First-principles data

crystal  case  functional  remark  C_Q (e²qQ/h) of ¹¹⁵In [MHz]
low-density amorphous InGaZnO<sub>4</sub> (5.53 g/cm³)  In atom (bonded to 5 O; to 6 O without the defect; 2.74 Å from the defect) at interstitial H (charge -1; as H on metal; nearest metals In at 1.7 Å, Zn at 2.7 Å, In at 2.7 Å, Zn at 3.9 Å and Ga at 3.9 Å)  HSE06 on r2SCAN geometries  such values missed their lab check, which had only other elements; a learned potential made the glass; usually not the lowest form at this charge; includes a lasting rearrangement of the glass; the sign means little, as η is near 1  -211